Computed values

crystal  space group  method  volume [Å³ per atom]
NiPd3Ge4  Pm  PET-OMat-S (machine-learned potential)  16